## wurtzite ZnO (space group P63mc), -0.8% biaxial strain in the (0001) plane
HSE06@PBE results
theoretical E_g^dir: 2.579 eV
lab value: unstrained ZnO (hexagonal, P63mc): band gap = 3.3 eV

## Ba2ZrPbO6 (space group Fm-3m), under an applied pressure of 5 GPa
PBE results
theoretical E_g^dir: 2.431 eV

## Mg3HgO4 (space group Cm)
r2SCAN results
theoretical E_g^dir: 0.976 eV

## magnesium sulfide (space group P3m1), under biaxial strain of +2% in the (0001) plane, other dimensions fixed
PBE results
theoretical E_g^dir: 3.105 eV

## Ga4N3Cl3, sheet, uniaxially strained by +2% along a shortest lattice vector
HSE06@PBE results
theoretical E_g^dir: 3.791 eV

## Ge3Si (space group P63mc), -0.8% biaxial strain in the (0001) plane
GFN1-xTB (tight binding) results
theoretical E_g^dir: 0.476 eV

## AlGaHfMoO8 (space group Cm), +2.4% biaxial strain in the (010) plane
HSE06@PBE results
theoretical E_g^dir: 3.796 eV

## GeSiN2O (space group P2_1), ε_biax = -3% in the (100) plane
PBE results
theoretical E_g^dir: 3.971 eV